DFT results

Compound, Space group, Method, Magnetic moment per atom [μB/atom]
BaCu2Sn2, P4/nmm, r2SCAN meta-GGA, 0.00
Ti₂CuN, "P6₃/mmc, hexagonal", r2SCAN+rVV10, 0.00
PbMo₃Se₃, "P6₃/m, hexagonal", r2SCAN meta-GGA, 0.00
Li₆YScO₆, "R3, rhombohedral", r2SCAN meta-GGA, 0.00
Sc₂Hf₂ZrPt₅, "P4/mmm, tetragonal", r2SCAN meta-GGA, 0.00
LiRhGe, Pnma, r2SCAN meta-GGA, 0.00
Fe3CuBe2Si2, P-4m2, r2SCAN meta-GGA, 0.15
NH₄H₂PO₂, "Cmme, orthorhombic", r2SCAN+D4, 0.00